Simulation summary

formula	system	method	remark	net Al growth per cycle (300 °C) [atoms/nm²]	net Ti growth per cycle (300 °C) [atoms/nm²]	net Al growth per cycle (400 °C) [atoms/nm²]	net Ti growth per cycle (400 °C) [atoms/nm²]
Al3Ti thermal ALD with alternating TiF4 and AlH(CH3)2 pulses, TiF4 first, on Al-terminated Al3Ti(110)	doses: 10 Pa for 2 s then 100 Pa for 10 s, with 5 s purges	a mean-field microkinetic model on optB88-vdW//rev-vdW-DF2 (worse than guessing on published processes)	this model missed its lab check; saturation is unsure, as dense layers rebuild the surface; the cycles deposit an excess of the co-reactant's metal, off the film's composition, with solid C favoured; the amount may depend on the film's assumed reach; the co-reactant alone keeps depositing its own metal; the outcome rests on a by-product's vapour pressure, which is very unsure	290000	5.2	630000	4.1